r2SCAN+rVV10 gives the CO₂Zr₆(101̄0) surface [P3̄1m] (slab thickness = 19.5 Å) (remark: doubtful: it includes the strain energy of another functional's geometry) a surface energy γ of 1.9 J/m2.
PET-OMAD-S (machine-learned potential) gives the AsCTi₂(112̄0) surface [R3̄m] (slab thickness = 4.8 Å) a surface energy γ of 2.2 J/m2.